formula  space group  method  heat of formation [eV atom⁻¹]
triclinic SrWON$_{2}$  P1  DFT (r2SCAN)  -1.60